Calculated properties

When the reaction CH2CCH2* → CH2CCH* + H* on Al-terminated RuAl(100) is calculated with r²SCAN+rVV10//rev-vdW-DF2 (remark: not checked against measurements), the energy of reaction with all species adsorbed separately is 0.34 eV. We ran r²SCAN+rVV10//rev-vdW-DF2 on the reaction MoCl5* + SiH3* → MoCl4* + SiH3Cl* on Mo(110) (remark: this method puts whole depositions too far uphill) and found that its energy of reaction with all species adsorbed separately is -0.29 eV. We ran r²SCAN+rVV10//rev-vdW-DF2 on the Ta(CH$_{3}$)$_{3}$Cl$_{2}$* + Al* -> Ta(CH$_{3}$)$_{3}$Cl* + AlCl* step on the Al-terminated Al$_{3}$Ta(110) slab (remark: this method puts whole depositions too far uphill; an adsorbed state has a lower form, perhaps behind a barrier) and found that its energy of reaction with all species adsorbed separately is -1.62 eV. We ran optB88-vdW//rev-vdW-DF2 on the reaction Al(CH3CH(CH2)CH3)(Cp)* → Al(CH3CH(CH2)CH3)* + (Cp)* on Al-terminated θ-CuAl2(001) (remark: this method puts whole depositions too far uphill; a bond is so stretched that an adsorbate may be little more than its pieces) and found that its energy of reaction with all species adsorbed separately is -0.09 eV. We ran rev-vdW-DF2 on the reaction Co(iPr-dad)* → Co(CH3CH(CH3)NCHCNCH(CH3)CH3)* + H* on Si-terminated CoSi2(111) (iPr-dad: 1,4-diisopropyl-1,4-diazabutadiene) (remark: this method puts whole depositions too far uphill) and found that its energy of reaction with all species adsorbed separately is -0.28 eV. We ran HSE06-D3(BJ)//r²SCAN+rVV10 on the reaction Be (adatom) + Al (top layer) → Be (top layer) + Al (adatom) (an adatom's exchange into the top layer) on clean AlN(11-20) surface (1.07 nm² slab cell) (remark: not checked against measurements) and found that its energy of reaction is -0.50 eV. We ran optB88-vdW//rev-vdW-DF2 on SiClN(CH$_{3}$)$_{2}$* → N(CH$_{3}$)$_{2}$* + SiCl* on TiSi$_{2}$(021) (C49, Si-term., a < c < b) (remark: not checked against measurements) and found that its energy of reaction with all species adsorbed separately is -0.34 eV. We ran r²SCAN on r²SCAN+rVV10 geometries on the reaction Si-O + CH3OH → Si-OCH3 + H-O of one molecule with one Si-O bond in organosilica glass (SiCOH) with Si:CH3 = 3:2 (model composition Si$_{27}$C$_{18}$O$_{45}$H$_{54}$) (one bond selected for low TS and product energies, r = 1.63 Å, CN(attacked Si) = 4 O, CN(leaving O) = 2 Si, angle at the leaving atom 126°) (remark: the same calculation in r2SCAN+rVV10 missed its lab check on reaction energies; the glass is a bond-switching model) and found that its energy of the product minus that of the free molecule plus the empty glass is -0.27 eV. When the reaction CCHCHCHCHC* → CCHCHCCHC* + H* on Ru(0001) is calculated with rev-vdW-DF2 (remark: not checked against measurements), the energy of reaction with all species adsorbed separately is -0.29 eV. We ran r²SCAN+rVV10//rev-vdW-DF2 on cyclo[C(CHCH$_{3}$)CHCHCHCH]_ad + O_ad → cyclo[C(CHCH$_{2}$)CHCHCHCH]_ad + OH_ad on the (211) surface of Ir (remark: not checked against measurements) and found that its energy of reaction with all species adsorbed separately is -0.36 eV. When the reaction Ge-O + H2O → Ge-OH + H-O of one molecule with one Ge-O bond in amorphous GeO2 (at one 1.77 Å bond picked for a low transition state and for a low product, with the attacked Ge bonded to 4 O, and the leaving O to 2 Ge at an angle of 114° to the bond) is calculated with r²SCAN+rVV10 (remark: this method missed its lab check on reaction energies; a learned potential made the glass), the energy of the product minus that of the free molecule plus the empty glass is -0.90 eV. When the reaction C2H5* → CH3CH* + H* on Si-terminated ZrSi2(021) (axes c < a < b) is calculated with r²SCAN+rVV10//rev-vdW-DF2 (remark: not checked against measurements), the energy of reaction with all species adsorbed separately is 0.34 eV. When bond cleavage in MoCl$_{4}$* yielding MoCl$_{3}$* and Cl* on the Mo/N-terminated (001) facet of β-phase Mo$_{2}$N is calculated with RPBE//rev-vdW-DF2 (remark: this method puts whole depositions too far uphill), the energy of reaction with all species adsorbed separately is 0.21 eV. When the etch step *WBr + *Br → WBr2(g) (the W is an adatom, and takes Br from the terrace) on (110) surface of tungsten carrying 0.9 Br per nm² on the terrace (lateral cell area of 1.13 nm²) is calculated with rev-vdW-DF2//r²SCAN+rVV10 (remark: not checked against measurements; the initial surface has a lower form; the open-shell product is less sure), the ΔE$_{rxn}$ (to separated products) is 7.03 eV. When the reaction [C4H10O3P]H* + HfI4 → [C4H10O3P]HfI3* + HI at a full inhibitor layer of butylphosphonic acid (bound by BuPO3H2 + OH* → PC4H10O3* + H2O; 3.3 per nm²) on amorphous HfO2 with 6.7 OH per nm² (1.19 nm² cell) is calculated with r²SCAN+rVV10 (remark: not checked against measurements; one patch of a glass that a learned potential made), the energy change of reaction from isolated reactants to adsorbed products is -0.81 eV and the ΔE$_{r}$ for non-interacting reactants going to non-interacting products is -0.33 eV. When the reaction BuSH → SH* + C4H9* (BuSH = butanethiol) on clean tantalum (110) surface (lateral cell area: 1.23 nm²) is calculated with optB88-vdW//r²SCAN+rVV10 (remark: not checked against measurements), the reaction energy before product desorption, relative to the separated reactants, with the surface annealed is -3.49 eV.